Computed values

Task: estimate the hybrid DFT (HSE06) result for an O vacancy with added F near the interface of amorphous HfO2 on amorphous InGa3Zn2O8 (1.4 Å into the amorphous InGa3Zn2O8 from interface 1) (remark: one site in one model; includes a wider rearrangement of the stack; a lower structure may be missing; not checked against measurements).
Answer: Eb(F) referenced to F interstitial 5.4 Å inside a-InGa3Zn2O8, bound > 0, EF = EV of a-InGa3Zn2O8 -2.69 eV, binding energy of F relative to interstitial F at 5.4 Å into the amorphous InGa3Zn2O8, positive for bound, EF at the a-InGa3Zn2O8 midgap 0.17 eV and binding energy (positive if bound) relative to interstitial F 5.4 Å into the amorphous InGa3Zn2O8, Fermi level at the CBM of amorphous InGa3Zn2O8 0.71 eV